DFT results

| formula | symmetry | system | functional | remark | overall energy of reaction per atom etched [eV] |
|---|---|---|---|---|---|
| bulk MgCl2 | R-3m | etch reaction MgCl2(s) + CH3OH(g) → MgCl(OCH3)(g) + HCl(g) | HSE06-D3(BJ)//r2SCAN+rVV10 | only r2SCAN+rVV10 has a lab check's verdict | 3.67 |